non-polar orthorhombic (Pbcn) HfO2 with uncompensated vacancies on 6.25% of the O sites (fully relaxed Hf$_{32}$O$_{60}$ supercell) was studied in r2SCAN+rVV10, where its effective coordination number (ECN) of Hf equals 5.5, its mean Hf bond length equals 2.076 Å, its effective coordination number (ECN) of O equals 2.9 and its mean O bond length equals 2.078 Å.

Within HSE06-D3(BJ)//r2SCAN+rVV10, the reaction H* + H* → H2(g) (recombinative desorption) at neighbouring atoms of two dimers in one row (Si-H and Si-H) on Si(001)-(2×1):H with one P atom at the nearest non-bonded equivalent top-layer site to the reaction site (no H on P, 2.36 nm² surface cell) (remark: not checked against measurements) is found to have an energy of reaction to the separated products of 2.32 eV, an energy of reaction to the adsorbed products (desorption not included) of 2.25 eV and an energy of desorption of the gaseous product of 0.08 eV.

the gas-phase ion-pair formation e⁻ + SOBr → SO⁺ + Br⁻ + e⁻ was studied in r2SCAN-D4//ωB97X-D3(BJ) (remark: not checked against measurements), where its thermochemical threshold at 0 K equals 9.22 eV.

Within r2SCAN-D4//ωB97X-D3(BJ), gaseous Al(iBu) (name: isobutylaluminium) is found to have an IP_ad of 6.95 eV.

Within harmonic transition-state theory on r2SCAN+rVV10//rev-vdW-DF2, the reaction Cu(acac)* + O* → Cu* + CH3C(O)2CHC(CH3)O* on Cu(111) (acac: acetylacetonate) (remark: the same calculation in rev-vdW-DF2 missed its lab check on barriers; the saddle is only one stage's, and another may be higher; DFT didn't follow the whole path) is found to have a log₁₀(k$_1$/s⁻¹), forward step, per site with θ = 1 for each adsorbed reactant, T = 200 °C of -1.0, a log₁₀(k$_1$/s⁻¹), forward step, per site with θ = 1 for each adsorbed reactant, T = 300 °C of 1.0, a log₁₀(k$_1$/s⁻¹), forward step, per site with θ = 1 for each adsorbed reactant, T = 400 °C of 2.5 and a 300 °C reverse rate constant per site at unit coverages, log10(k/s⁻¹) of 9.4.

Within r2SCAN ΔSCF on r2SCAN+rVV10 geometries, a Ga atom (bonded to 3 C, and to O of the surface) of intact adsorbed GaMe3 on TiN(111), with a full layer of O in the places of the next N, and H on one O in three (coverage 1.08 per nm²) (remark: not checked against measurements; an idealized termination; the hole is probably overscreened in this small cell) is found to have a core-level Ga 2p3/2 binding-energy shift (relative to Ga bonded to 3 C in gaseous GaMe3, after adding the adsorbate-free surface's work function) of -2.88 eV and a final-state (screening) part of the Ga 2p3/2 shift (relative to Ga bonded to 3 C in gaseous GaMe3, after adding the adsorbate-free surface's work function) of -1.69 eV.

Within r2SCAN-D4//ωB97X-D3(BJ), the gas-phase oxidative addition Ru(dmbd)(CO)2 + Si2H6 → Ru(SiH3)2(dmbd)(CO)2 (dmbd: 2,3-dimethylbutadiene) (remark: the same calculation in ωB97M-V missed its lab check on activation energies) is found to have an activation enthalpy at 298 K relative to the separated reactants on the singlet surface of -29.0 kJ/mol.

Within RPBE ΔSCF on r2SCAN+rVV10 geometries, a C atom (in C3H7ClSi; bonded to 2 H and 2 C) of reacted Si(nPr)Cl3 (split into C3H7ClSi (on O and Ru) and 2 × Cl (on Ru)) on O(2×2)/Ru(0001) surface with hcp-site O at 1/4 ML coverage (adsorption density 0.99 nm⁻²) (remark: not checked against measurements; other products may be lower) is found to have a core-level C 1s binding-energy shift (relative to C bonded to 2 H and 2 C in gaseous Si(nPr)Cl3, after adding the adsorbate-free surface's work function) of -1.48 eV.

Within HSE06-D3(BJ)//r2SCAN+rVV10 with a CCSD(T) cluster correction, the reaction AsH3(g) → AsH2* + H* (dissociative adsorption) at two bonded surface atoms (bare Ge and bare Ge) on H-terminated Si(110) except at the reaction site (surface cell area 1.25 nm²) (remark: not checked against measurements) is found to have a ΔE$_{ads}$ before reaction (negative if bound) of -0.73 eV and a ΔE$_{rxn}$ from the separated reactants to the product of -2.03 eV.

The band of the Si-O stretch of O bonded to Ru and Si (mixed with the motion of the slab's own bonds; one mode per cell) at the reacting site after the step O-H* + RuCp2 → O-Ru(C5H5)* + CpH on α-cristobalite SiO$_2$(101) slab bearing 4.9 single silanols (≡Si-OH) per square nanometer of surface (1.6 nm² supercell) was studied in rev-vdW-DF2 (remark: the product may have lower forms), where its average bond length for the stretching mode equals 1.605 Å.

gaseous FeCpH(CO)2⁺ (doublet, cation of: dicarbonyl(cyclopentadienyl)hydridoiron) was studied in PBE0-D3(BJ)//ωB97X-D3(BJ), where its electronic spin-state splitting E$_{quartet}$ − E$_{doublet}$ equals 0.20 eV.

the gas-phase dissociation MoCl(NCMe)2 → Mo(NCMe)2 + Cl (NCMe: acetonitrile) was studied in B2GP-PLYP-D3(BJ)//ωB97X-D3(BJ) (remark: not checked against measurements), where its BDE(0 K) equals 4.45 eV.

a trivalent silicon defect bonded to three Si atoms near the interface of HfO$_2$/SiO$_2$ on Si(001) (interface 4 (lower Si(001) face in contact with SiO$_2$), 0.7 Å into the Si) was studied in r2SCAN (remark: one site in one model; one charge is only metastable; a lower electronic state wasn't relaxed; the same calculation in HSE06 failed its lab check), where its ε(+1/0) − E$_{VBM}$, Si equals -0.21 eV.

Within optB88-vdW//rev-vdW-DF2, CH3O adsorbed on Al/Ir-terminated IrAl(110) (remark: the same calculation in rev-vdW-DF2 missed its lab check) is found to have an E$_{form}$ (ref. CH$_4$(g), H$_2$O(g), H$_2$(g)) of 0.20 eV.

The initial uptake of Mo(C6H6)2 after the inhibitor acetylacetone (enol) (100 Pa; a layer with a one-molecule gap in each cell wherever it stays) on bare Mo(110) vs. a-SiO$_2$ (4.1 OH/nm²) (at 10 Pa precursor) was studied in transition-state theory on r2SCAN+rVV10 (no better than guessing on published processes) (remark: this method missed its lab check on sticking probabilities; first steps on ideal surfaces, not a film's selectivity; one patch of a glass that a learned potential made; the limits are for a further step that takes 1 s or no time; the slab has a lower form; this approach missed its lab check on selectivity; uptake on Mo(110) is rough; uptake on SiO2 may be too low), where its lower bound on the base-10 logarithm of the uptake rate on Mo(110) relative to SiO$_2$ at 150 °C equals -16.7, its lower bound on the base-10 logarithm of the uptake rate on Mo(110) relative to SiO$_2$ at 250 °C equals -13.5, its lower bound on the base-10 logarithm of the uptake rate on Mo(110) relative to SiO$_2$ at 350 °C equals -11.4, its upper limit of log10 of the uptake rate on Mo(110) over that on SiO$_2$ at 150 °C equals -13.7, its upper limit of log10 of the uptake rate on Mo(110) over that on SiO$_2$ at 250 °C equals -8.6 and its upper limit of log10 of the uptake rate on Mo(110) over that on SiO$_2$ at 350 °C equals -5.0.

Within r2SCAN-D4//ωB97X-D3(BJ), the gas-phase reaction e + V(OH) → OH⁺ + V + 2e (remark: not checked against measurements; a ground state's spin is unsure) is found to have a thermochemical threshold at 0 K of 17.95 eV.

nitrogen vacancy near the interface of (0001)-oriented GaN with Al$_2$O$_3$ (3.5 Å into GaN from interface 2, N-polarity (000$\bar{1}$) face of GaN touching Al$_2$O$_3$, 4 bonds to Ga) was studied in HISS (remark: one site in one model; not converged with the cell's size; the same calculation in HSE06 missed its lab check), where its (+3/+1) charge transition level above the VBM of GaN equals 1.10 eV.

Within r2SCAN-D4/SMD//B3LYP-D4, the scission of the B–O bond in the borosilicate glass model cluster BF$_2$-OSi(OH)$_3$ by aqueous HF$_2$⁻ (3 added explicit waters, c(etchant) = 1 mol/L, along the associative path) (remark: this method missed its lab check; no saddle was found, so a constrained structure stands in for it) is found to have a ΔG‡(TS1) vs. separated reactants (B–F formation + H transfer, 25 °C) of -2.0 kJ/mol and a Gibbs free energy ΔG at 25 °C of the second transition state, involving cleavage of the B–O bond and 2 hydrogen transfers, referenced to infinitely separated reactants of 34.4 kJ/mol.

Within DD-RSH-CAM, a silver interstitial in cubic Y$_2$O$_3$ (Ia$\bar{3}$, cubic) (remark: a lower state may be missing; the carriers may be the host's own; a charge may not be stable; a further charge may be stable; this method missed its lab check) is found to have a most positive thermodynamically stable charge state of 3 e.

Within PBEsol, wurtzite Al0.75Sc0.25N with Y on 16.7% of the cation sites ((0001) film at +3% biaxial strain, one quasi-random Al28Sc12Y8N48 cell, single domain) (remark: the same calculation in r2SCAN+rVV10 missed its lab check) is found to have an effective thin-film piezoelectric coefficient d$_{33}$,f (substrate-clamped, along the surface normal) of 31.21 pm/V.

A15 Nb$_3$Ga (structure optimized with r2SCAN) was studied in HSE06 + Boltzmann transport with a constant mean free path (remark: the same calculation in r2SCAN missed its lab check; the lattice has imaginary phonons at 295 K in one or more functionals; the mean Hall coefficient's sign depends on the scattering that is assumed), where its low-field ordinary Hall constant at 295 K (positive if hole-like) equals -0.710 ×10⁻¹⁰ m³/C.

interstitial N at the coincidence interface of Pnma NiSi(010) with two sheets of graphene (solute coverage of one atom per 1.13 nm², surface unit cells matched 4:21, relative rotation 12.6°, 2.4% and 1% strain on graphene) was studied in r2SCAN+rVV10 (remark: not checked against measurements; an idealized interface, with no sites tried inside the graphene), where its fracture-surface segregation energy of an interstitial solute relative to bulk NiSi, solute on the NiSi side (negative if bound) equals -2.99 eV.

gaseous SnF(OH)⁺ (doublet, cation of: fluoro(hydroxo)tin) was studied in ωB97X-D3(BJ), where its zero-point energy E$_{ZP}$ equals 0.391 eV.

A C atom (bonded to 3 H and C; one of 3 alike) of intact adsorbed GaEt3 on bare NiSi (010) substrate (Pnma axes, b < a, c) (adsorption density 0.89 nm⁻²) was studied in PBEsol ΔSCF on r2SCAN+rVV10 geometries (remark: its lab check passed, but had no case like this; the thin slab distorts; the surface is metastable, as it has a lower form; partly dissociated, with a bond stretched by over 18%; at best metastable, as a reacted form is lower), where its carbon 1s electron binding energy below the Fermi level after calibration against a single experimental peak equals 284.13 eV.

Within HSE06-D3(BJ)//r2SCAN+rVV10, the reaction In(HCOO)* + 2 F* → In vacancy + InF2(HCOO)(g) at a top In atom (originally bonded to 6 F) on InF$_3$ (01$\bar{1}$2) surface (surface unit cell of 1.17 nm²) (remark: not checked against measurements) is found to have a desorption energy of the etching product of 4.93 eV.

Within PBE0-D3(BJ)/SMD//B3LYP-D4, the aqueous oxidation of the Si-Si bond of Si(OH)3-SiH3 (a cluster model of silicon) by H2O2 (3 further explicit waters, etchant at 1 mol/L, multistep oxidation) (remark: this method missed its lab check; in ωB97M-V/SMD it lies below a neighboring minimum, so is no barrier from that side) is found to have a ΔG‡(TS1) vs. separated reactants (Si–O formation + H transfer, 25 °C) of 68.9 kJ/mol and a Gibbs free energy of the second transition state (H transfer) relative to the separated reactants at 25 °C of 60.1 kJ/mol.

An Al atom (bonded to 2 C, and to F of the surface) of intact adsorbed AlMe3 on amorphous Al$_2$O$_3$ with a surface fluorine density of 7.2 nm⁻² (adsorption density 0.90 nm⁻²) was studied in PBEsol ΔSCF on r2SCAN+rVV10 geometries (remark: its lab check passed, but had no case like this; one small patch, and a learned potential made the glass; the surface is metastable, as it has a lower form; partly dissociated, with a bond stretched by over 18%; at best metastable, as a reacted form is lower; a bond of the surface opens), where its ΔE$_B$(Al 2p3/2) relative to the substrate line equals -0.41 eV.

An O atom (bonded to 3 In and 1 Ga; 3.32 Å from the defect) at interstitial H (charge -1; as H on metal; nearest metals In at 1.8 Å, In at 2.7 Å, In at 2.7 Å, In at 3.1 Å and In at 3.1 Å) in amorphous In-Ga-Zn-O (In:Ga:Zn = 10:1:1) was studied in r2SCAN (remark: not checked against measurements; a learned potential made the glass; usually not the lowest form at this charge; without the cell's charged background, about 0.2 eV higher per unit of positive charge; with the core hole its sign may differ), where its initial-state O 1s binding energy relative to the average for oxygen in the defect-free film equals 0.09 eV and its initial-state oxygen 1s core-electron binding energy minus that of the same atom without the defect equals -0.08 eV.

Within optB88-vdW//r2SCAN+rVV10, the reaction Mo(PhEt)2 → Mo(PhEt)* + PhEt (Mo(PhEt)2 = bis(ethylbenzene)molybdenum) at a full inhibitor layer of butanal (bound by butanal → C4H8O*; 0.9 per nm²) on NH$_2$/NH-terminated amorphous Si$_3$N$_4$ (4.3 NH$_2$/nm², 4.3 NH/nm²) (1.16 nm² surface unit cell) (remark: not checked against measurements; its edge-sharing tetrahedra may be unusually reactive; one patch of a glass that a learned potential made; the separated products may be too high; the slab has a lower form) is found to have a reaction energy to the fully separated products, referenced to the separated reactants of 1.22 eV.

One impact of a neutral 25 eV Ar atom on F-terminated Si(100)-(2×1) (one F per dimer atom) (incident along the normal, on a line that passes 1.31 Å from Si 2.5 Å below the top and 0.63 Å from Si 3.9 Å below the top, slab at 0 K) was studied in r2SCAN molecular dynamics (remark: one trajectory, not a mean), where its kinetic energy of all atoms neither sputtered nor reflected at the end of the run (549 fs) equals 5.39 eV, its change in potential energy ΔU at the end of the trajectory, t = 549 fs equals 10.72 eV and its total energy absorbed by the damping that represents the bulk at the final time of 549 fs equals 9.07 eV.

The solute Ag on the (111) surface of Ni (Fm-3m) (unreconstructed, with the B step (close-packed, with a triangular microfacet), on the vicinal (332) surface with terraces 11.3 Å wide, one Ag per 7.3 Å of step, with Ag attached to the step as an adatom) was studied in PBEsol, where its magnetic moment on the Ag atom equals 0.0 μB.

Within transition-state theory on optB88-vdW//r2SCAN+rVV10, the reaction Mo(C6H6)2 → C12H11Mo* + H* (by C-H scission) at a full inhibitor layer of aniline (bound by aniline → C6H6N* + ½ H2; 2.6 per nm²) on Mo (110), bare (supercell area 1.54 nm², p$_{gas}$ = 10 Pa) (remark: not checked against measurements; a structure isn't fully relaxed; an unconfirmed saddle; the inhibitors move aside, over an unknown barrier; with estimated vibrations) is found to have a log10 γ (γ = reaction probability per collision) at 250 °C of -13.0.